Simulation summary

When Ga2YLaO6 (#15) is calculated with r²SCAN, the density ρ is 5.51 g/cm3, the energy above the lowest-energy combination of other phases is 24 meV per atom and the atomization energy per atom is 6.06 eV atom⁻¹.
When Fr2CsScF6 (Fm-3m) is calculated with r²SCAN, the formation energy is -3.51 eV atom⁻¹.
When Fe2Ga3Al5 (C2) is calculated with r²SCAN, the formation energy is -0.06 eV atom⁻¹.
When wolframite-type manganese(II) molybdate (#13) is calculated with r²SCAN, the net magnetic moment μ is 0.00 μB/atom.